Simulation summary

WC predicts that Ti4CO3 in Pm-3m has an average volume per atom of 10 Å3/atom.